Calculated properties

Crystal & Space group & Case & Functional & Remark & Result \\
\hline
hexagonal La₂O₃ & P3̄m1, #164 & substitutional vanadium impurity at the lanthanum site, charge +2, atom: O with 5 La at 2.40 to 2.85 Å, 3.6 Å from the defect & PBEsol ΔSCF on r2SCAN geometries & such values missed their lab check & oxygen 1s core-electron binding energy minus its value at the same site in the defect-free lattice -0.10 eV; O 1s core-level binding energy shift relative to the average over O sites in the perfect crystal -0.36 eV \\
amorphous Ga-Zn-O with Ga:Zn = 5:1 & - & O atom (neighbours Ga at 1.81 Å (which has 4 O), Ga at 1.91 Å (3 O), Zn at 1.94 Å (4 O); 3.16 Å from the defect) at an O vacancy (charge 0; the missing O was bonded to 3 Ga; nearest metals Ga at 1.6 Å, Ga at 1.6 Å, Ga at 2.9 Å, Zn at 3.7 Å and Ga at 3.7 Å) & LAK ΔSCF on r2SCAN geometries & not checked against measurements; a learned potential made the glass & O 1s binding energy relative to the average for oxygen in the defect-free film -0.73 eV \\
gaseous tetracarbonylnickel (Ni(CO)4) & - & O atom (bonded to C; one of 4 alike), isolated molecule & all-electron r2SCAN ΔSCF on r2SCAN+rVV10 geometries & its lab check passed, but lacked some of these elements & ΔEB(O 1s) relative to O bound to 2 H in H₂O(g) 0.36 eV \\
a-Al₂O₃/β-Ga₂O₃(2̄01) & - & O atom (bonded to 3 Ga at 1.86 to 2.05 Å; 2.1 Å from the defect's centre; 1.6 Å into the β-Ga2O3 from the interface) at an O vacancy (charge +2; 3.1 Å into the β-Ga2O3 from the interface) in a stack & r2SCAN ΔSCF on HSE06 geometries & atoms' shifts narrowly missed their lab check; one small model of the interface; the glass has partly ordered & core-level O 1s binding-energy shift relative to the mean line inside the β-Ga₂O₃ without the defect 0.71 eV \\